DFT results

Compound, Symmetry, Case, Method, Remark, Result
wurtzite aluminum nitride, "P6_3mc, No. 186", "Ti_Al–Mg_Al, charge +1, spin 1/2, about Cs symmetry, nucleus: Al with 4 N at 1.87 to 1.91 Å, 1.91 Å from the atom with the most spin, mean of 2 alike", HSE06, the isotropic part lacks core polarization, isotropic ²⁷Al hyperfine coupling a -26.2 MHz; axial ²⁷Al hyperfine coupling b (A∥ = a + 2b) 0.99 MHz
cubic diamond (carbon), -, "Mg_i defect, defect charge of -2", HSE06, "from a small supercell, whose images affect the defect strongly", on-site force constant of Mg (softest direction) 24.3 eV/Å²; on-site force constant of Mg (intermediate direction) 31.7 eV/Å²; on-site force constant of Mg (stiffest direction) 45.2 eV/Å²
polar Pca2₁ phase of HfO2 doped with C on 3.12% of anion sites and compensated by vacancies on 3.12% of O sites, -, fully relaxed Hf32C2O60 supercell, PBEsol, not checked against measurements, Hill bulk modulus 217 GPa; Hill shear modulus 105 GPa
"dimethylamine, (CH3)2NH, on the bare Ag (111) face", -, molecularly adsorbed at 0.87 per nm², r2SCAN+rVV10, -, net Bader charge on the adsorbate 0.06 e; work function change on adsorption -0.76 eV
amorphous In-Ga-Zn oxide (In:Ga:Zn = 2:3:1), -, "O atom (neighbours Ga at 1.85 Å (which has 5 O), Ga at 1.87 Å (5 O), In at 2.21 Å (5 O)), defect-free, quenched sample 8, 1 eV broadening, energy scale calibrated to ZnO's measured peak", LAK with a full core hole on r2SCAN geometries, such values missed their lab check; a learned potential made the glass, onset of the O K-edge absorption (where the cross-section reaches 0.25 Mb) 532.31 eV; centroid of the O K-edge absorption (over 528 to 548 eV) 538.73 eV; peak energy of the O K-edge absorption (1st of 3 peaks) 534.3 eV; peak energy of the O K-edge absorption (2nd of 3 peaks) 539.2 eV; peak energy of the O K-edge absorption (3rd of 3 peaks) 545.8 eV
amorphous Ga-Zn oxide (Ga:Zn = 5:1), -, "Ga atom (bonded to 5 O; 3.07 Å from the defect) at an O vacancy (charge 0; the missing O was bonded to 3 Ga; nearest metals Ga at 1.5 Å, Ga at 1.6 Å, Ga at 2.8 Å, Ga at 3.1 Å and Ga at 3.7 Å)", LAK on r2SCAN geometries, such values missed their lab check; a learned potential made the glass, quadrupole coupling C_Q of ⁷¹Ga 12.4 MHz
a-In-Ga-Zn-O (In:Ga:Zn = 1:3:2) containing an O_i defect, -, "relative to (1/2)O2 with E_F at the CB minimum, site whose relaxed q = 0 state is a peroxy group, bonds in Å: first O to Ga 1.92 and Zn 2.12, second O to Ga 1.89 and Zn 2.00", HSE06, "a learned potential made the glass; not checked against measurements, and a related check on crystals missed; one site in one model; includes a lasting rearrangement of the glass", formation energy (charge -2) -1.31 eV
hydroxylated rutile SnO2(110) with 4.7 terminal and 4.7 bridging OH per nm², -, "O atom (in HO2; bonded to H and O; accepting an H bond from O, donating an H bond to O) of the adsorbed product of the step OH* + H2O2 → OOH* + H2O, coverage 0.78 × 10¹⁴ cm⁻²", r2SCAN+rVV10, the product may have lower forms, bond length O-H 0.99 Å; bond length O-O 1.45 Å; hydrogen-bond length from H to its acceptor (accepted from O) 1.63 Å; hydrogen-bond length from H to its acceptor (donated to O) 1.80 Å; height above the adsorbate-free surface's top heavy atom 0.7 Å
a Ga vacancy near the interface of Al2O3 on Ga-terminated GaAs(001), -, "9.0 Å into the GaAs from interface 2, the lower cation-terminated (001) face of GaAs against Al2O3, at a site bonded to 4 As, Fermi level at the VBM of GaAs, against α-Ga", r2SCAN, one site in one model; not checked against measurements, formation energy (charge -1) 3.76 eV; formation energy (charge -2) 3.97 eV; formation energy (charge -3) 4.55 eV
wurtzite gallium nitride, "P6_3mc, No. 186", "V_Ga–Si_Ga, ground-state configuration in each charge state", HSE06, not checked against measurements, "change in formation energy at a hydrostatic volume change of -1.5% (charge -2, Fermi level at the valence band top) -48 meV; change in formation energy at a hydrostatic volume change of +1.5% (charge -2, Fermi level at the valence band top) 28 meV; change in formation energy at -2% biaxial strain in the (001) plane (charge -2, Fermi level at the valence band top) -209 meV; change in formation energy at +2% biaxial strain in the (001) plane (charge -2, Fermi level at the valence band top) -231 meV; change in formation energy at -1% strain under uniaxial stress along [100] in the most favourable orientation (charge -2, Fermi level at the valence band top) -116 meV; change in formation energy at +1% strain under uniaxial stress along [100] in the most favourable orientation (charge -2, Fermi level at the valence band top) -83 meV"
near-interface H interstitial in GeO2/Ge(001), -, "E_F at the VBM of Ge, vs. H2 molecules, 7.7 Å into the Ge from interface 2, bonded to 2 Ge (charge +1) and 1 Ge (charge -1)", r2SCAN, one site in one model; not checked against measurements, formation energy (charge +1) 1.36 eV; formation energy (charge 0) 1.59 eV
zircon (ZrSiO4), -, "Y_Zr–N_O, charge 0, spin 1, about Cs symmetry, nucleus: Zr with 7 O at 2.06 to 2.30 Å and 1 N at 2.26 Å, 2.26 Å from the atom with the most spin", r2SCAN on HSE06 geometries, the isotropic part lacks core polarization; in a test radical the isotropic part was over 25% off the all-electron value, axial ⁹¹Zr hyperfine coupling b (A∥ = a + 2b) 0.58 MHz